With r2SCAN+U, we obtain for orthorhombic CdZnCo$_2$F$_8$ (No. 65) a magnetic moment per atom of 0.00 Bohr magnetons per atom.
Calculations on Na2ZnRh2O6 (C2/m) with DFT-r2SCAN yield a magnetic moment per atom of 0.18 Bohr magnetons per atom.
With DFT-r2SCAN, we obtain for Sr2YCu3O6 (P4/mmm) a magnetic moment per atom of 0.00 Bohr magnetons per atom.
Calculations on monoclinic CsCuUS$_4$ (No. 11) with r2SCAN+rVV10 yield a magnetic moment per atom of 0.17 Bohr magnetons per atom.
Calculations on cubic Tl$_4$HgPu$_3$O$_{12}$ (No. 229) with DFT-r2SCAN yield a magnetic moment per atom of 0.30 Bohr magnetons per atom.
Calculations on rhombohedral Zr$_2$Fe$_3$Ir (No. 166) with DFT-r2SCAN yield a magnetic moment per atom of 1.11 Bohr magnetons per atom.
Calculations on rhombohedral Rb$_4$BaPu$_3$O$_{12}$ (No. 148) with r2SCAN+U yield a magnetic moment per atom of 0.30 Bohr magnetons per atom.
With r2SCAN+rVV10, we obtain for triclinic C$_{12}$H$_{12}$Br$_2$Cl$_2$CuN$_2$ (No. 2) a magnetic moment per atom of 0.03 Bohr magnetons per atom.
Calculations on tetragonal Ti$_4$Fe$_5$Al (No. 123) with DFT-r2SCAN yield a magnetic moment per atom of 0.00 Bohr magnetons per atom.
With DFT-r2SCAN, we obtain for orthorhombic GdPS (No. 62) a magnetic moment per atom of 0.00 Bohr magnetons per atom.
With DFT-r2SCAN, we obtain for hexagonal Ti$_6$CoGe$_2$ (No. 189) a magnetic moment per atom of 0.00 Bohr magnetons per atom.
With r2SCAN+rVV10, we obtain for Np2Cl8F (P-1) a magnetic moment per atom of 0.45 Bohr magnetons per atom.